MoRuIrO6 (space group P3m1, #156); PBEsol; bulk modulus: 305 GPa
NbCo3C4 (space group Pm-3m, #221); PBEsol; bulk modulus: 307 GPa
Li2Ga2SeS3 (space group C2, #5); PBEsol; bulk modulus: 45 GPa
Al6Sb5As (space group P-62m); r2SCAN; bulk modulus: 69 GPa
CuSnSb (space group P3m1); r2SCAN+rVV10; bulk modulus: 37 GPa
Ni4CuSe8 (space group F-43m); SevenNet-0 (machine-learned potential); bulk modulus: 56 GPa
Ti5Ga2N3 (space group R-3m); PET-OMat-S (machine-learned potential); bulk modulus: 159 GPa
Pt4Ag2SeS5 (space group Cm, #8); PBEsol; bulk modulus: 75 GPa